Computed values

Within DFT-LDA, Au3Ag3Sn2 (Amm2, no. 38) (-1.2% (001) biaxial strain) is found to have a theoretical band gap of 0.00 eV.
titanium orthosilicate (P2, no. 3) (+3% (100) biaxial strain) was studied in DFT (PBEsol), where its theoretical band gap equals 3.86 eV.
Al2PAs (R3m, no. 160) (-0.5% axial strain in the [1-100] direction) was studied in GW (G0W0@PBE), where its theoretical band gap equals 2.00 eV.
ScTaGa2As2 (F222, no. 22) (+1.5% (100) biaxial strain) was studied in rSCAN, where its theoretical band gap equals 0.00 eV.
Within r2SCAN meta-GGA, Ni3Au3Sn2 (R-3m, no. 166) (+2% (10-10) biaxial strain) is found to have a theoretical band gap of 0.00 eV.
AgCu2AuSn2 (I4mm) (at 1.5 GPa) was studied in DFT (PBEsol), where its theoretical band gap equals 0.00 eV.
Within rSCAN, W6C5 (C2/m, no. 12) is found to have a theoretical band gap of 0.00 eV.
WTiO4 (P-6m2, no. 187) was studied in PBE+U, where its theoretical band gap equals 0.00 eV.